Crystal; Space group; System; Theory; Result
chalcopyrite LiInTe2; No. 122; biaxially strained by +2.4% in the (110) plane, cell otherwise fixed; PBEsol+D3(BJ); "energy relative to the unstrained structure 6.773 meV atom⁻¹; avg. in-plane stress (+ = tension) 1.540 GPa"
orthorhombic BN; No. 42; strained +3% in shear between [100] and [010]; DFT (LDA); "energy relative to the unstrained structure 0.316 meV atom⁻¹; shear component of the stress tensor 0.386 GPa"
monoclinic PbCO2Cl; No. 12; -1% (010) biaxial strain; DFT (r2SCAN); "energy relative to the unstrained structure 0.941 meV atom⁻¹; avg. in-plane stress (+ = tension) -0.929 GPa"
tetragonal strontium silver silicide SrAgSi3; No. 107; +2.4% (110) biaxial strain; PET-MAD-S 1.6 (machine-learned potential); "energy relative to the unstrained structure 7.085 meV atom⁻¹; avg. in-plane stress (+ = tension) 2.373 GPa"